DFT results

Mg6In2O (P4/mmm)
functional: DFT (r2SCAN)
electron-phonon resistivity at 300 K: 17.0 μΩ-cm

CdPb4S2Se3 (Imm2), same cell size and shape as CdHg4S2Se3
functional: AM05
density of states within about 0.2 eV of the Fermi energy: 0.089 states/eV per atom

MgZnO2 (Pmn21)
functional: DFT (r2SCAN)
a: 3.261 Å
b lattice parameter: 5.481 Å
unit-cell edge length c: 5.524 Å
crystal density: 4.093 g/cm3
nearest-neighbor distance averaged over all atoms: 1.946 Å
min. Mg–1NN distance: 1.945 Å

ZnPb4SSe4 (Imm2)
functional: DFT (PBEsol)
average volume per atom: 25.8 Å3/atom

V2NAs (P63/mmc)
functional: hybrid DFT (HSE06)
remark: without LO-TO splitting
maximum zone-center phonon frequency (no LO-TO splitting): 591 1/cm

CsAlSi (P-6m2)
functional: DFT (r2SCAN)
a: 4.256 Å
unit-cell edge length c: 6.250 Å
crystal density: 3.183 g/cm3
nearest-neighbor distance averaged over all atoms: 2.963 Å

RuZn2Ga (P63/mmc)
functional: DFT (PBEsol)
elastic stiffness constant C33: 201.1 GPa
elastic stiffness constant C44: 32.39 GPa
ν_VRH: 0.350
longitudinal sound velocity v_l (polycrystalline): 4.841 km/s
isotropic aggregate V_S: 2.323 km/s
Debye temperature from elastic constants: 315.6 K

AgZnAsO4 (I-4)
functional: DFT (r2SCAN)
remark: doubtful
hole conductivity effective mass (directional harmonic mean): 2.168 m0

RbMgAsCl6 (P312)
functional: PET-OMAD-S (machine-learned potential)
Voigt–Reuss–Hill shear modulus: 7.60 GPa
E_Hill: 19.88 GPa
elastic stiffness constant C11: 34.69 GPa
elastic stiffness constant C12: 16.54 GPa
elastic stiffness constant C13: 10.23 GPa
elastic stiffness constant C33: 20.38 GPa

Sn2Ge2S3Se (Cm), +2% biaxial strain in the (001) plane
functional: DFT-LDA
average volume per atom: 22.5 Å3/atom

Sc4HfTiIn6 (I4/mmm), under biaxial strain of +2.25% in the (001) plane, other dimensions fixed
functional: PBEsol+DMFT
largest lasting magnetic moment of any d shell in the paramagnetic regime: 0.564 μB
highest instantaneous on-site magnetic moment of the d electrons: 1.701 μB
QP mass enhancement: 1.106

H4PbNCl3 (R3)
functional: DFT (r2SCAN)
heat of formation: -0.89 eV atom⁻¹

MgAg2SiSe4 (Pmn21)
functional: hybrid DFT (HSE06)
effective mass of electrons: 0.18 m0

KMgRhCl6 (P312), on the lattice of RbMgRhCl6
functional: hybrid DFT (HSE06)
theoretical energy band gap: 3.60 eV

Au2SiTe3 (Cmc21)
functional: rVV10
hole conductivity effective mass (directional harmonic mean): 0.752 m0
Voigt–Reuss–Hill shear modulus: 9.05 GPa
E_Hill: 23.88 GPa
ν_VRH: 0.319

zinc-blende SiGe (F-43m), +3.6% uniaxial strain along [001], other dimensions held
functional: PET-OMAD-S (machine-learned potential)
E_strained − E_unstrained: 10.31 meV per atom
stress along the uniaxial loading direction (positive for tension): 4.296 GPa

InAl5AsSb5 (P3m1)
functional: PET-OMat-S+D3(BJ) (machine-learned potential)
average volume per atom: 29.0 Å3/atom

TaMoCo6 (P-6m2)
functional: DFT (r2SCAN)
heat of formation: 0.03 eV atom⁻¹

Cs2Sn2Cl5I (Amm2)
functional: hybrid DFT (HSE06)
a: 5.619 Å
b lattice parameter: 11.93 Å
unit-cell edge length c: 11.49 Å
crystal density: 3.481 g/cm3
nearest-neighbor distance averaged over all atoms: 2.908 Å
min. Cs–1NN distance: 3.574 Å

LiCaCl3 (R3c)
functional: DFT (r2SCAN)
remark: doubtful
effective mass of electrons: 1.66 m0

scheelite-type YAsO4
functional: evGW@r²SCAN
theoretical energy band gap: 7.79 eV

CdAl4P4Te (R3m)
functional: DFT (r2SCAN)
a: 3.963 Å
unit-cell edge length c: 50.27 Å
crystal density: 3.439 g/cm3
nearest-neighbor distance averaged over all atoms: 2.421 Å

Rb4Au4Se2TeS (Imm2), at a pressure of 6 GPa
functional: DFT (PBEsol)
relative permittivity ε_r (electronic contribution, averaged over directions): 6.583
orientationally averaged refractive index in the long-wavelength limit: 2.566

Li4AgNI2 (Immm)
functional: DFT (r2SCAN)
average volume per atom: 21.3 Å3/atom

TlBiF6 (R-3m)
functional: DFT-LDA
theoretical smallest direct gap: 1.761 eV

RbGaGeBr6 (P312)
functional: SCAN+rVV10
average volume per atom: 34.2 Å3/atom

Sc2LiCuO4 (R-3m), 1 + 1 superlattice
functional: DFT (PBEsol)
remark: doubtful
hole conductivity effective mass (directional harmonic mean): 5.757 m0

MgPt3S8 (R-3m)
functional: r²SCAN+D3(BJ)
heat of formation: -0.52 eV atom⁻¹

Sn2Ge4SiC (Fmm2), uniaxial strain ε = +0.8% along [001]
functional: SevenNet-0 (machine-learned potential)
remark: doubtful: it relaxed to a cell whose proportions differ from the given one's by over 8%
E_strained − E_unstrained: 0.191 meV per atom
stress along the uniaxial loading direction (positive for tension): 0.330 GPa

RbNaCdTe2 (I-4m2)
functional: hybrid DFT (HSE06)
theoretical energy band gap: 1.85 eV

GdCo2Si2 (P4/mmm), same cell size and shape as GdIr2Si2
functional: DFT (PBEsol)
nearest-neighbor distance averaged over all atoms: 2.486 Å
mean distance between the cobalt site and the 4 closest atoms: 2.317 Å

SnPtS3Se (C2/m)
functional: BLYP
theoretical smallest direct gap: 1.062 eV